{"compound": "reaction Ru(dmbd)(CO)3* + O* → Ru(CH3C(CH)C(CH2)CH3)(CO)3* + OH* on Ru(0001) precovered with 5.0 O per nm²", "system": "1.59 nm² cell, dmbd: 2,3-dimethylbutadiene", "method": "optB88-vdW//rev-vdW-DF2", "remark": "the same calculation in rev-vdW-DF2 missed its lab check on clean surfaces' barriers; the clean surface's cell may differ in width", "energy of the transition state less that on the clean surface, both relative to the gas [eV]": 0.87}